{"formula": "HfSnO4", "sg": "Cmmm", "case": "+1% biaxial strain in the (001) plane, other dimensions held", "xc": "DFT (PBEsol)", "nearest-neighbor distance averaged over all atoms [angstrom]": 2.085, "smallest first-neighbour distance of hafnium [angstrom]": 2.085, "distance from hafnium to the furthest atom in its first coordination sphere [angstrom]": 2.113}
{"formula": "orthorhombic Ti3SiO8", "sg": "#65", "case": "on the lattice of Sn3SiO8", "xc": "DFT (PBEsol)", "nearest-neighbor distance averaged over all atoms [angstrom]": 1.933, "Ti-site bond length averaged over the 6 nearest neighbours [angstrom]": 2.037}
{"formula": "RbLuSeTe", "sg": "Pmm2", "case": "on the lattice of CsLuSeTe", "xc": "DFT (PBE)", "nearest-neighbor distance averaged over all atoms [angstrom]": 2.974, "Rb-site bond length averaged over the 4 nearest neighbours [angstrom]": 3.598}
{"formula": "tetragonal HgMnTe2", "sg": "#115", "case": "+1.5% biaxial strain in the (001) plane, other dimensions held", "xc": "DFT (PBE)", "nearest-neighbor distance averaged over all atoms [angstrom]": 2.781, "smallest first-neighbour distance of tellurium [angstrom]": 2.741, "distance from tellurium to the furthest atom in its first coordination sphere [angstrom]": 2.903}